Computed values

Q: What does r2SCAN+rVV10 give for orthorhombic CsAgZnS₂ (Cmme, No. 67)?
A: The cell volume per atom is 25.6 Å³ per atom.

Q: What does r²SCAN give for Li4SrSb2 (R-3m)?
A: The cell volume per atom is 23.3 Å³ per atom.